{"formula": "gas-phase reaction SnEt4 → SnEt3 + Et", "xc": "PBE0-D3(BJ)", "reactant Sn-C distance to the leaving group [angstrom]": 2.162, "total Wiberg-Mayer bond order to the leaving ligand": 0.86, "relaxed force constant (1/compliance constant) of the scissile bond [N/m]": 201, "q_Bader(leaving ligand) in the reactant [e]": -0.39, "non-ZPE-corrected dissociation energy to fragments in their unrelaxed geometries [kJ/mol]": 308}
{"formula": "gas-phase reaction Sn(CH2Ph)Cl3 → SnCl3 + CH2Ph", "xc": "PBE0-D3(BJ)", "reactant Sn-C distance to the leaving group [angstrom]": 2.147, "total Wiberg-Mayer bond order to the leaving ligand": 0.81, "relaxed force constant (1/compliance constant) of the scissile bond [N/m]": 190, "q_Bader(leaving ligand) in the reactant [e]": -0.21, "non-ZPE-corrected dissociation energy to fragments in their unrelaxed geometries [kJ/mol]": 275}
{"formula": "gas-phase reaction SnHMe3 → SnHMe2 + Me", "xc": "PBE0-D3(BJ)", "reactant Sn-C distance to the leaving group [angstrom]": 2.146, "total Wiberg-Mayer bond order to the leaving ligand": 0.89, "relaxed force constant (1/compliance constant) of the scissile bond [N/m]": 214, "q_Bader(leaving ligand) in the reactant [e]": -0.39, "non-ZPE-corrected dissociation energy to fragments in their unrelaxed geometries [kJ/mol]": 331}